Simulation summary

Compound  Symmetry  Theory  Result
Ca5Ag4Au  #123  r2SCAN  Fermi-level DOS including spin-orbit effects 0.75 per eV per atom
Sb17S27  #1  r2SCAN+rVV10  Fermi-level DOS including spin-orbit effects 0.16 per eV per atom
Pd2HfSi  Cmcm  r2SCAN  Fermi-level DOS including spin-orbit effects 0.55 per eV per atom
Pb2AsI  #166  r2SCAN+rVV10  Fermi-level DOS including spin-orbit effects 0.06 per eV per atom
NdNiSb2  #129  r2SCAN  Fermi-level DOS including spin-orbit effects 0.58 per eV per atom
CaMgAu2Al  #119  r2SCAN  Fermi-level DOS including spin-orbit effects 0.48 per eV per atom
La7Sn3N2  #65  r2SCAN  Fermi-level DOS including spin-orbit effects 0.56 per eV per atom
Ir4Pt  Immm  r2SCAN  Fermi-level DOS including spin-orbit effects 0.97 per eV per atom; SOC-corrected cohesive energy 6.10 eV atom⁻¹
SrPt2GaAl  #119  r2SCAN  Fermi-level DOS including spin-orbit effects 0.43 per eV per atom
Sr2InSnSe5  Cmc21  r2SCAN+rVV10  Fermi-level DOS including spin-orbit effects 0.42 per eV per atom
YScPt6  P4/mmm  r2SCAN  Fermi-level DOS including spin-orbit effects 0.75 per eV per atom; SOC-corrected cohesive energy 5.91 eV atom⁻¹
Ca2Pt2Ge  #15  r2SCAN  Fermi-level DOS including spin-orbit effects 0.46 per eV per atom
Ce2Re2Si2C  #12  r2SCAN  Fermi-level DOS including spin-orbit effects 0.81 per eV per atom
HfMnP  #189  r2SCAN  Fermi-level DOS including spin-orbit effects 0.43 per eV per atom; SOC-corrected cohesive energy 5.22 eV atom⁻¹
TiV6W  #38  r2SCAN  Fermi-level DOS including spin-orbit effects 1.21 per eV per atom; SOC-corrected cohesive energy 5.00 eV atom⁻¹
Sc7Sn3N2  #139  r2SCAN  Fermi-level DOS including spin-orbit effects 0.52 per eV per atom
NiCu2Au  P4/mmm  r2SCAN  Fermi-level DOS including spin-orbit effects 0.36 per eV per atom
Cr4RhIr7  P-1  r2SCAN  Fermi-level DOS including spin-orbit effects 0.79 per eV per atom; SOC-corrected cohesive energy 5.49 eV atom⁻¹
YPtAl5  #123  r2SCAN  Fermi-level DOS including spin-orbit effects 0.31 per eV per atom; SOC-corrected cohesive energy 4.55 eV atom⁻¹
CaIn2Sn  P4/mmm  r2SCAN  Fermi-level DOS including spin-orbit effects 0.44 per eV per atom
BaGaBi3  #31  r2SCAN+rVV10  Fermi-level DOS including spin-orbit effects 0.53 per eV per atom
Pd8Ag2Bi  C2/m  r2SCAN  Fermi-level DOS including spin-orbit effects 0.46 per eV per atom
Sc6Sb3AsSe2  #12  r2SCAN  Fermi-level DOS including spin-orbit effects 0.36 per eV per atom
Sc4Rh3Ir  #139  r2SCAN  Fermi-level DOS including spin-orbit effects 0.27 per eV per atom; SOC-corrected cohesive energy 5.86 eV atom⁻¹
Ba6SrIr  #15  r2SCAN  Fermi-level DOS including spin-orbit effects 0.79 per eV per atom
PtCrRhO6  #163  r2SCAN  Fermi-level DOS including spin-orbit effects 0.53 per eV per atom; SOC-corrected cohesive energy 4.62 eV atom⁻¹
La2NiPt3Zn4  P-4m2  r2SCAN  Fermi-level DOS including spin-orbit effects 0.44 per eV per atom; SOC-corrected cohesive energy 4.09 eV atom⁻¹
Ba4ScPu3O12  #229  r2SCAN  Fermi-level DOS including spin-orbit effects 0.22 per eV per atom
PdAg2Au8  C2/m  r2SCAN  Fermi-level DOS including spin-orbit effects 0.29 per eV per atom
MnRh4AuGa2  #123  r2SCAN  Fermi-level DOS including spin-orbit effects 0.58 per eV per atom
PdPt2Cu6  #166  r2SCAN  Fermi-level DOS including spin-orbit effects 0.38 per eV per atom
Ca2PdPt3Ga4  #115  r2SCAN  Fermi-level DOS including spin-orbit effects 0.45 per eV per atom